Simulation summary

orthorhombic CsKCu₂Cd₂S₄ [No. 35] by DFT (LDA) -> frequency of the highest optical mode at Γ in the computed cell 414.9 cm⁻¹